First-principles data

Within PBEsol, a (11-20)-oriented η-Ti3N2 surface (7.5-Å-thick slab) is found to have a density of states within about 0.2 eV of the Fermi energy of 0.640 states/eV per atom.
Within mBEEF, a (100)-oriented ScGeO surface (space group P4/nmm) (5.5-Å-thick slab) (remark: doubtful) is found to have a density of states within about 0.2 eV of the Fermi energy of 0.216 states/eV per atom.
The (0001) surface of Mn3C2 (space group R-3c) (8.8 Å film) was studied in MS0, where its density of states within about 0.2 eV of the Fermi energy equals 0.390 states/eV per atom, its spin polarization near EF equals -67.63 % and its largest atomic spin magnetic moment equals 2.847 μ_B.
a (110)-oriented L21 TiCo2Si surface (8.0-Å-thick slab) was studied in PBEsol, where its density of states within about 0.2 eV of the Fermi energy equals 0.793 states/eV per atom, its spin polarization near EF equals 0.14 % and its largest atomic spin magnetic moment equals 0.129 μ_B.
Within HSE06, palladium gold antimonide (PdAuSb2) (space group P-3m1) is found to have a density of states within about 0.2 eV of the Fermi energy of 0.347 states/eV per atom and an average Fermi velocity of 9.063 10⁵ m/s.
a (11-20)-oriented ordered Ba0.5Sr0.5AgZn surface (space group P-3m1) (4.6-Å-thick slab) was studied in r2SCAN (remark: doubtful), where its density of states within about 0.2 eV of the Fermi energy equals 0.521 states/eV per atom.
Within r2SCAN, a (100)-oriented surface of Fe2PdNi2 intermetallic (space group P4/mbm) (13.5-Å-thick slab) is found to have a density of states within about 0.2 eV of the Fermi energy of 0.609 states/eV per atom, a spin polarization near EF of -58.47 % and a largest atomic spin magnetic moment of 3.216 μ_B.
Within r2SCAN+SOC, a (10-10)-oriented surface of MgScGa intermetallic (space group P63/mmc) (16.4-Å-thick slab) is found to have a density of states within about 0.2 eV of the Fermi energy of 0.640 states/eV per atom.
A (10-10)-oriented surface of cobalt gallium germanide (Co2Ga2Ge) (space group P-3m1) (10.2-Å-thick slab) was studied in HSE06, where its density of states within about 0.2 eV of the Fermi energy equals 0.493 states/eV per atom.
Within N12, a (10-10)-oriented surface of zirconium manganese aluminum silicide (Zr3MnAl3Si2) (space group P-62m) (22.7-Å-thick slab) is found to have a density of states within about 0.2 eV of the Fermi energy of 0.495 states/eV per atom.
A (101)-oriented surface of V8Mo intermetallic (space group I4/mmm) (8.5-Å-thick slab) was studied in N12, where its density of states within about 0.2 eV of the Fermi energy equals 1.512 states/eV per atom.
strontium platinum germanide (Sr3Pt4Ge2) (space group C2/m) was studied in PBEsol, where its density of states within about 0.2 eV of the Fermi energy equals 0.403 states/eV per atom, its shear modulus (VRH average) equals 20.82 GPa, its aggregate Young's modulus Y (VRH) equals 56.81 GPa, its ν_VRH equals 0.364, its longitudinal wave velocity of the polycrystalline aggregate equals 3.182 km s⁻¹ and its polycrystalline shear wave velocity equals 1.470 km s⁻¹.
Au2ZnAl2 intermetallic (space group Pmmn) was studied in SOGGA, where its density of states within about 0.2 eV of the Fermi energy equals 0.233 states/eV per atom.
Within TM, a (010)-oriented Sc3AsTe surface (space group P21/m) (7.9-Å-thick slab) is found to have a density of states within about 0.2 eV of the Fermi energy of 0.999 states/eV per atom.
Within r2SCAN+D3(BJ), an ultrathin sheet of VTaCSe2 (space group P3m1) (1-layer) is found to have a density of states within about 0.2 eV of the Fermi energy of 0.214 states/eV per atom.
The (100) surface of Cu2GeSe2Te (space group Imm2) (6.1 Å film) was studied in PBEsol, where its density of states within about 0.2 eV of the Fermi energy equals 0.510 states/eV per atom.
Within r2SCAN, a (100)-oriented surface of CaRh2Al2 intermetallic (space group P4/nmm) (8.5-Å-thick slab) (remark: doubtful) is found to have a density of states within about 0.2 eV of the Fermi energy of 0.429 states/eV per atom.
Within PBEsol, the (110) surface of Pt3AuZn2 (space group P4/mmm) (4.0 Å film) is found to have a density of states within about 0.2 eV of the Fermi energy of 0.483 states/eV per atom.
A (110) thin film of Mg2Sc3Ni2 intermetallic (roughly 11 angstroms thick, using the ordered phase's crystallographic axes, outermost magnesium atoms replaced by cadmium) was studied in PBEsol, where its density of states within about 0.2 eV of the Fermi energy equals 1.058 states/eV per atom, its spin polarization near EF equals 7.70 % and its largest atomic spin magnetic moment equals 0.238 μ_B.
Within HSE06, a (11-20) film of Ti2GaN (about 9 Å thick (on the ordered crystal's own axes), with Zr for the outermost Ti) is found to have a density of states within about 0.2 eV of the Fermi energy of 0.391 states/eV per atom, a spin polarization near EF of 8.45 % and a largest atomic spin magnetic moment of 0.107 μ_B.
A (101)-oriented surface of Mg2Y3Sc intermetallic (space group P4/mmm) (7.0-Å-thick slab) was studied in HSE06, where its density of states within about 0.2 eV of the Fermi energy equals 1.016 states/eV per atom.
Within PBEsol, a (110)-oriented surface of MnFe3PtPd intermetallic (space group Pmm2) (6.4-Å-thick slab) is found to have a density of states within about 0.2 eV of the Fermi energy of 1.098 states/eV per atom, a spin polarization near EF of -41.72 % and a largest atomic spin magnetic moment of 3.654 μ_B.
The (100) surface of Ga2SbS4 (space group I4/m) (7.2 Å film) was studied in rMS-RPBEl, where its density of states within about 0.2 eV of the Fermi energy equals 0.701 states/eV per atom.
The (11-20) surface of ScPtNiGa (space group P-6m2) (6.2 Å film) was studied in PBEsol, where its density of states within about 0.2 eV of the Fermi energy equals 0.733 states/eV per atom.
Within HSEsol, a (001)-oriented surface of Sc6Ru5Sn intermetallic (space group Immm) (6.8-Å-thick slab) is found to have a density of states within about 0.2 eV of the Fermi energy of 0.702 states/eV per atom.
Within PBEsol, a (0001) thin film of Ni2Sn3 intermetallic (thickness ≈ 11 Å) is found to have a density of states within about 0.2 eV of the Fermi energy of 0.634 states/eV per atom.
Within PBEsol+SOC, a (100)-oriented surface of Pu2Rh2In intermetallic (space group P4/mbm) (3.7-Å-thick slab) is found to have a density of states within about 0.2 eV of the Fermi energy of 2.949 states/eV per atom, a largest atomic spin magnetic moment of 4.713 μ_B and a largest single-atom μ_orb (magnitude) of 2.929 μ_B.
Within HSE06, a (110)-oriented surface of Pd5Ag3 intermetallic (space group Fmmm) (11.4-Å-thick slab) is found to have a density of states within about 0.2 eV of the Fermi energy of 0.401 states/eV per atom.
Within r2SCAN+rVV10, a (110)-oriented surface of TiMo2Al intermetallic (space group F-43m) (11.0-Å-thick slab) is found to have a density of states within about 0.2 eV of the Fermi energy of 0.685 states/eV per atom.
nickel monoboride (space group I41/amd) was studied in HSE06, where its density of states within about 0.2 eV of the Fermi energy equals 0.422 states/eV per atom.
Within HSE06, BaCu2In intermetallic (space group R-3m) is found to have a density of states within about 0.2 eV of the Fermi energy of 0.491 states/eV per atom and an average Fermi velocity of 6.110 10⁵ m/s.
A (110)-oriented surface of TiTaNbRu3 intermetallic (space group P4mm) (4.3-Å-thick slab) was studied in vdW-DF2, where its density of states within about 0.2 eV of the Fermi energy equals 0.812 states/eV per atom.